Computed values

CaPb$_3$ (space group No. 221), r2SCAN structure by LAK (remark: the lattice has imaginary phonons at 295 K in one or more functionals) => mean Fermi velocity 9.91 ×10⁵ m/s
Ba$_3$Al$_2$Sn$_2$ (space group No. 71), r2SCAN structure, axes a < b < c by HSE06 => mean Fermi velocity 4.54 ×10⁵ m/s
YRu2P2 (space group I4/mmm), r2SCAN structure by r²SCAN => mean Fermi velocity 6.09 ×10⁵ m/s
PbNbS$_2$ (space group No. 194), r2SCAN structure by LAK => mean Fermi velocity 9.23 ×10⁵ m/s
SrAu$_2$Sn$_2$ (space group No. 129), r2SCAN structure by r2SCAN + spin-orbit coupling => mean Fermi velocity 8.25 ×10⁵ m/s
Lu$_5$NiPb$_3$ (space group No. 193), r2SCAN structure by HSE06 => mean Fermi velocity 3.70 ×10⁵ m/s
MAX-phase Nb$_2$GaC, r2SCAN structure by GGA-PBEsol => mean Fermi velocity 5.35 ×10⁵ m/s
Ca$_2$Rh$_5$B$_4$ (space group No. 69), r2SCAN structure, axes a < b < c by r2SCAN + spin-orbit coupling => mean Fermi velocity 4.39 ×10⁵ m/s
BaPdSb$_2$ (space group No. 63), r2SCAN structure, axes a < c < b by LAK (remark: without dispersion, so weakly bound layers or chains may lie too far apart) => mean Fermi velocity 7.17 ×10⁵ m/s
LiGe (space group I41/a), r2SCAN structure by r²SCAN (remark: its Fermi surface is small, so slight doping could change this greatly) => mean Fermi velocity 4.25 ×10⁵ m/s
LaNi$_2$B$_2$C (space group No. 139), r2SCAN structure by r²SCAN => mean Fermi velocity 5.27 ×10⁵ m/s
LiCaSn (space group No. 187), r2SCAN structure by r2SCAN + spin-orbit coupling => mean Fermi velocity 4.14 ×10⁵ m/s
BaCu$_2$P$_4$ (space group No. 70), r2SCAN structure, axes a < b < c by GGA-PBEsol => mean Fermi velocity 3.88 ×10⁵ m/s
Ta$_3$B$_2$ (space group No. 127), r2SCAN structure by r²SCAN => mean Fermi velocity 6.97 ×10⁵ m/s
TiRuP (space group P-62m), r2SCAN structure by GGA-PBEsol => mean Fermi velocity 2.10 ×10⁵ m/s
TiS (space group P-6m2), r2SCAN structure by GGA-PBEsol => mean Fermi velocity 2.79 ×10⁵ m/s
Li$_2$PtSb (space group No. 216), r2SCAN structure by HSE06 => mean Fermi velocity 10.3 ×10⁵ m/s
BaMg$_2$Ge$_2$ (space group No. 139), r2SCAN structure by r²SCAN => mean Fermi velocity 4.89 ×10⁵ m/s
NiB (space group Cmcm), r2SCAN structure, axes a < c < b by HSE06 => mean Fermi velocity 7.86 ×10⁵ m/s
Cu5Sn2Te7 (space group C2), r2SCAN structure, axes b < c < a by r²SCAN (remark: without dispersion, so weakly bound layers or chains may lie too far apart) => mean Fermi velocity 4.72 ×10⁵ m/s
HfRuSi (space group No. 46), r2SCAN structure, axes c < a < b by HSE06 => mean Fermi velocity 4.42 ×10⁵ m/s
beta-ZrSi, r2SCAN structure, axes c < a < b by r²SCAN => mean Fermi velocity 6.39 ×10⁵ m/s
Mo$_3$S$_3$Br (space group No. 148), r2SCAN structure by GGA-PBEsol => mean Fermi velocity 1.65 ×10⁵ m/s
Lu2NiSn6 (space group Cmmm), r2SCAN structure, axes a < c < b by LAK => mean Fermi velocity 8.73 ×10⁵ m/s